PbZnBr4 (I41/amd); r2SCAN+rVV10; ΔHf -1.0 eV per atom
triclinic Na₃AlF₇ (P1̄); DFT-r2SCAN; ΔHf -3.0 eV per atom
monoclinic Rb₃TmY₂O₆ (C2/m); DFT-r2SCAN; ΔHf -3.0 eV per atom
tetragonal Fr₂ZnF₄ (I4/mmm); DFT-r2SCAN; ΔHf -2.8 eV per atom
rhombohedral AuSn₂Bi (R3m); r2SCAN+rVV10; ΔHf 0.0 eV per atom
monoclinic Ag₂Zn₅Ga₄ (C2/m); DFT-r2SCAN; ΔHf 0.1 eV per atom
Ra3Sc4O9 (R-3m); DFT-r2SCAN; ΔHf -3.4 eV per atom
tetragonal FeNi₂ (I4/mmm); DFT-r2SCAN; ΔHf -0.1 eV per atom
monoclinic LaMoF₆ (C2/m); r2SCAN+U; ΔHf -3.6 eV per atom
hexagonal Tb₂OSeF₂ (P6₃/m); DFT-r2SCAN; ΔHf -3.8 eV per atom
VNiZn2 (P4mm); DFT-r2SCAN; ΔHf -0.1 eV per atom
Na2PbPuSe4 (P2/m); r2SCAN+rVV10; ΔHf -1.3 eV per atom
orthorhombic Th₂OsSi₃ (Fmmm); DFT-r2SCAN; ΔHf -0.8 eV per atom
rhombohedral Sr₃YAl₈ (R3m); DFT-r2SCAN; ΔHf -0.3 eV per atom
orthorhombic KAgPuSe₃ (Cmcm); r2SCAN+rVV10; ΔHf -1.3 eV per atom
monoclinic RbInS₂ (C2/c); r2SCAN+rVV10; ΔHf -1.2 eV per atom
cubic VFeIrGa (F4̄3m); DFT-r2SCAN; ΔHf -0.4 eV per atom
monoclinic Yb(HF)(BF₄)₂F (P2₁/m); DFT-r2SCAN; ΔHf -3.2 eV per atom
rhombohedral NpIClF (R3m); r2SCAN+rVV10; ΔHf -2.7 eV per atom
orthorhombic SrCuCo₂F₈ (Cmmm); r2SCAN+U; ΔHf -2.6 eV per atom
rhombohedral Sc₂SiTe (R3̄m); DFT-r2SCAN; ΔHf -1.1 eV per atom
HfCu2Zn5 (Immm); DFT-r2SCAN; ΔHf -0.1 eV per atom
tetragonal LaMg₂Pd₂ (I4/mmm); DFT-r2SCAN; ΔHf -0.7 eV per atom
Y2PdPt4Si3 (P-4m2); DFT-r2SCAN; ΔHf -1.1 eV per atom
rhombohedral CaFe₂O(BO₃)₂ (R32); r2SCAN+U; ΔHf -2.4 eV per atom
Mn8Ge (Fmmm); DFT-r2SCAN; ΔHf 0.0 eV per atom
orthorhombic ErPdGa₂ (Cmcm); DFT-r2SCAN; ΔHf -0.9 eV per atom
cubic TiFe₂₂B₆ (Fm3̄m); DFT-r2SCAN; ΔHf -0.1 eV per atom
Pt3AgGa2 (P4/mmm); DFT-r2SCAN; ΔHf -0.5 eV per atom
tetragonal Ba₄SrFe₅O₁₅ (P4/mmm); r2SCAN+U; ΔHf -2.2 eV per atom
orthorhombic Hf₂TiAl (Pmma); DFT-r2SCAN; ΔHf -0.2 eV per atom
V3OF5 (C2/m); r2SCAN+U; ΔHf -2.9 eV per atom